Computed values

With r2SCAN+rVV10, we obtain for rhombohedral Bi$_{6}$TaO$_{12}$ (space group #148) a contrast of the reflectance between polarisations at 1064 nm of 9 points.